{"formula": "the aqueous equilibrium [In(H2O)6]³⁺ + C4H4O4²⁻ ⇌ [In(C4H5O4)(OH)(H2O)4]⁺ + H2O", "case": "ligand, in any protonation state: succinate", "xc": "ωB97M-V/SMD//B3LYP-D4 with no outer waters", "remark": "this method missed its lab check; the method's mean absolute error on like measurements is 8.1 log units", "log10 of the binding constant at 25 °C": 19.4, "standard Gibbs energy of reaction at 25 °C [kJ/mol]": -110.9}
{"formula": "the aqueous equilibrium [Al(H2O)6]³⁺ + C5H8NO2⁻ ⇌ [Al(C5H9NO2)(OH)(H2O)4]²⁺ + H2O", "case": "ligand, in any protonation state: L-prolinate", "xc": "LC-ωPBE-D3(BJ)/SMD//B3LYP-D4 with no outer waters", "remark": "the same calculation in ωB97M-V/SMD missed its lab check; the method's mean absolute error on like measurements is 8.8 log units", "log10 of the binding constant at 25 °C": 20.6}